Simulation summary

Crystal, Space group, Case, Method, Result
tetragonal SnO, "P4/nmm, No. 129", "In diffusing interstitially, q=+1", DFT (r2SCAN), barrier to migration along the (0 0 1) plane 0.51 eV; activation barrier for 3D migration (upper bound) 1.37 eV
ZnTe, F-43m, "In migration by the vacancy mechanism, zinc-blende, on Zn's site, paired with a vacancy of Zn, charge -1", hybrid DFT (HSE06), migration barrier for 3D diffusion 1.39 eV; highest transition-state energy among solute hops 1.23 eV